{"formula": "cubic Ge", "sg": "Fd-3m, cubic", "case": "Zn_Ge at the perfect screw dislocation, Burgers vector 1/2⟨110⟩, line along ⟨110⟩, core structure: glide set, reconstructed with a double period, one defect per 16.1 Å of line", "xc": "r²SCAN", "remark": "this method missed its lab check in Si", "binding energy to the dislocation (positive if they attract, Fermi level 0.05 eV above the valence band) [eV]": 0.57, "binding energy to the dislocation (positive if they attract, Fermi level 0.15 eV above the valence band) [eV]": 0.42}
{"formula": "cubic GaAs", "sg": "F-43m, cubic", "case": "Zn_i at the Ga core of the full 60° dislocation, Burgers vector 1/2⟨110⟩, line along ⟨110⟩, glide plane (111), core structure: glide set, with a 5/7 ring and a single period, one defect per 16.0 Å of line", "xc": "r²SCAN", "remark": "this method missed its lab check in Si; the core shifts or is rebuilt, so it depends on the defects' spacing", "binding energy to the dislocation (positive if they attract, Fermi level 0.16 eV above the valence band) [eV]": 0.80, "binding energy to the dislocation (positive if they attract, Fermi level 0.72 eV above the valence band) [eV]": 1.92}
{"formula": "hexagonal SiC", "sg": "P63mc, hexagonal", "case": "interstitial nitrogen at the basal 90° Shockley partial with an carbon core, 4H polytype, Burgers vector 1/3⟨1-100⟩, line along ⟨11-20⟩, glide plane (0001), core structure: glide set, with the double-period reconstruction, one defect per 12.3 Å of line", "xc": "dielectric-dependent r2SCAN hybrid on r2SCAN geometries", "remark": "the same calculation in r2SCAN missed its lab check in Si", "binding energy to the dislocation (positive if they attract, charge 0) [eV]": 4.26}
{"formula": "Si", "sg": "Fd-3m", "case": "interstitial F at the 90° Shockley partial, Burgers vector 1/6⟨112⟩, line along ⟨110⟩, glide plane (111), core structure: glide set, with the single-period reconstruction, one defect per 15.4 Å of line", "xc": "HSE06 on r2SCAN geometries", "remark": "the same calculation in r2SCAN missed its lab check; the clean core has a lower form, which was corrected for", "binding energy to the dislocation (positive if they attract, charge +1) [eV]": 0.80, "binding energy to the dislocation (positive if they attract, charge -1) [eV]": 0.96}